{"formula": "Pt3Pd3Zn", "sg": "P63/m", "xc": "OFR2", "density of states within about 0.4 eV of the Fermi level [states/eV per atom]": 1.275}
{"formula": "AlO4Os", "sg": "P2_1/c", "xc": "DFT-r2SCAN", "density of states within about 0.4 eV of the Fermi level [states/eV per atom]": 0.376, "spin polarisation near the Fermi level [%]": -25.93, "largest spin moment on one atom [μB]": 0.803}
{"formula": "AsMnRb", "sg": "P4/nmm", "case": "neutral arsenic vacancy defect (VAs), 24-atom supercell", "xc": "DFT (LDA)", "remark": "doubtful: this method may have relaxed the cell to another structure than the given one", "density of states within about 0.4 eV of the Fermi level [states/eV per atom]": 0.440, "spin polarisation near the Fermi level [%]": -2.27, "net spin moment of the cell [μB]": 0.275, "largest spin moment on one atom [μB]": 4.048}
{"formula": "Ca8Ir8O27S", "sg": "C2", "xc": "DFT-HSE06", "density of states within about 0.4 eV of the Fermi level [states/eV per atom]": 0.399}
{"formula": "Mo5Ta4", "sg": "I4/mmm", "xc": "OFR2", "density of states within about 0.4 eV of the Fermi level [states/eV per atom]": 0.691}
{"formula": "Fe5Sn", "sg": "P-3m1", "case": "neutral antisite tin on the iron sublattice (SnFe) (next to 8 Fe and 3 Sn), 36-atom supercell", "xc": "DFT-HSE06", "density of states within about 0.4 eV of the Fermi level [states/eV per atom]": 0.274, "spin polarisation near the Fermi level [%]": -17.82, "largest spin moment on one atom [μB]": 3.009}
{"formula": "CuO4Y2", "sg": "Cmce", "xc": "DFT-HSE06", "density of states within about 0.4 eV of the Fermi level [states/eV per atom]": 0.104}
{"formula": "LaSe8Zr4", "sg": "R-3m", "xc": "DFT-PBEsol", "density of states within about 0.4 eV of the Fermi level [states/eV per atom]": 0.403}
{"formula": "CuSb5Ti10", "sg": "C2", "case": "zirconium on the titanium site (ZrTi) (6-fold site), 1 of 20 replaced", "xc": "DFT-PBEsol", "density of states within about 0.4 eV of the Fermi level [states/eV per atom]": 0.953}
{"formula": "Ba2GaIn3Mg4", "sg": "C222", "xc": "DFT-HSE06", "density of states within about 0.4 eV of the Fermi level [states/eV per atom]": 0.537}
{"formula": "C4Ge7Si", "sg": "P3m1", "case": "neutral antisite silicon on the germanium sublattice (SiGe) (site 5 of 7), 36-atom supercell", "xc": "DFT-r2SCAN", "density of states within about 0.4 eV of the Fermi level [states/eV per atom]": 0.173}
{"formula": "IrGe4", "sg": "P3121", "xc": "DFT (LDA)", "density of states within about 0.4 eV of the Fermi level [states/eV per atom]": 0.247}
{"formula": "AlPd6Sn2", "sg": "P-62m", "case": "zinc on the tin site (ZnSn), with 25% zinc", "xc": "HSE12s", "density of states within about 0.4 eV of the Fermi level [states/eV per atom]": 0.289}
{"formula": "Ga4IrRh2Sr", "sg": "R-3m", "case": "neutral iridium vacancy defect (VIr), 32-atom supercell", "xc": "DFT-PBEsol", "density of states within about 0.4 eV of the Fermi level [states/eV per atom]": 0.399}
{"formula": "Mg5Rh6Sn", "sg": "Cmmm", "xc": "rev-vdW-DF2", "density of states within about 0.4 eV of the Fermi level [states/eV per atom]": 0.511}
{"formula": "Al4GeNiRu4", "sg": "Cm", "xc": "r2SCAN+rVV10", "density of states within about 0.4 eV of the Fermi level [states/eV per atom]": 0.278}
{"formula": "CdGa11Sc4", "sg": "Ama2", "case": "two solute atoms far from each other", "xc": "DFT-PBEsol", "density of states within about 0.4 eV of the Fermi level [states/eV per atom]": 0.345, "interaction energy of the pair (negative for attraction) [eV]": 0.039}
{"formula": "Ga2Al6N7P", "sg": "P3m1", "case": "Zn substituting for Ga (next to 1 N), 25% Zn", "xc": "DFT-PBEsol", "density of states within about 0.4 eV of the Fermi level [states/eV per atom]": 0.064}
{"formula": "Mg3Ag2Al7", "sg": "R-3m", "xc": "TM", "density of states within about 0.4 eV of the Fermi level [states/eV per atom]": 0.346}
{"formula": "BiS2Sc4", "sg": "P2_1/m", "case": "neutral scandium vacancy defect (VSc) (4-fold site), 28-atom supercell", "xc": "DFT-PBEsol", "density of states within about 0.4 eV of the Fermi level [states/eV per atom]": 0.619}
{"formula": "UFe8Al4", "sg": "C2/m", "case": "neutral U-on-Fe antisite (site 2 of 2), 26-atom cell", "xc": "r2SCAN+SOC", "remark": "doubtful", "density of states within about 0.4 eV of the Fermi level [states/eV per atom]": 0.679, "net spin moment of the cell [μB]": 22.27, "largest spin moment on one atom [μB]": 2.586, "largest orbital moment on one atom, in size [μB]": 0.853}
{"formula": "BiLa2Pd2", "sg": "P4/mbm", "case": "neutral palladium vacancy defect (VPd), 30-atom supercell", "xc": "DFT-r2SCAN", "density of states within about 0.4 eV of the Fermi level [states/eV per atom]": 0.588}
{"formula": "Ag6In4Sr", "sg": "P3", "case": "thallium on the indium site (TlIn) (11-fold site), 1 of 12 replaced", "xc": "DFT-r2SCAN", "density of states within about 0.4 eV of the Fermi level [states/eV per atom]": 0.373}
{"formula": "Ag3Cu2", "sg": "P4mm", "case": "palladium on the copper site (PdCu) (site 4 of 4), 1 of 16 replaced", "xc": "DFT (LDA)", "density of states within about 0.4 eV of the Fermi level [states/eV per atom]": 0.280}